DFT results

ordered GeSe0.5Te0.5 (Pmc21), 2D sheet, 2 ML by GW (G0W0 from r²SCAN) (remark: doubtful: the cells may differ in a second way, such as a distortion that only some of them made, so their differences needn't come from the stated change) -> calculated band gap 0.9 eV
anti-K2NiF4-type K4OBr2, (100) slab, 5.1 Å thin film by vdW-DF2 -> calculated band gap 0.8 eV
Sr2CoTcO6 (I4/m) by DFT-HSE06 (remark: not the ground state; doubtful) -> calculated band gap 1.0 eV
yttrium bromide (R-3), 2D sheet, 2 ML by HISS -> calculated band gap 5.8 eV